DFT results

Within GGA-PBE, Li2PbNAs (space group P4/mmm) (+0.5% biaxial strain in the (001) plane) is found to have a density of states within about 0.2 eV of the Fermi level of 0.584 states/eV per atom, an energy relative to the unstrained cell of 0.248 meV/atom and a mean in-plane stress, positive in tension of 0.674 GPa.